According to DFT (r2SCAN), Cd2STe (P-4m2, #115) (+1.5% biaxial strain in the (110) plane) has a lowest optical phonon at the zone centre (negative if imaginary) of 42.40 cm⁻¹.
According to DFT-LDA, K2TaNbO6 (P4/mmm, #123) (+4.5% uniaxial strain along [100]) has a volume of 12.7 Å³ per atom.
At the PBE+U level, LiNiAlF6 (P321) shows a volume of 10.4 Å³ per atom.
According to DFT (r2SCAN), MgZnMnO4 (Imma, #74) has a largest spin moment on one atom of 2.930 μB.